According to PBEsol, CaCrCl5 in C2/c (on the lattice of CaTiCl5) has a largest spin moment on one atom of 2.602 μB.
At the PBE level, Ni3PbSn in No. 166 shows a largest spin moment on one atom of 0.000 μB.